DFT results

According to DFT-r2SCAN, La2Pt4In3Sn (P-4m2) has a hyperbolic window width of 0.00 eV and an average interband dielectric loss factor ε″ over the 800–2500 nm band of 38.
According to DFT-r2SCAN, Y3Ni4 (Cmcm) has a hyperbolic window width of 0.00 eV and an average interband dielectric loss factor ε″ over the 800–2500 nm band of 44.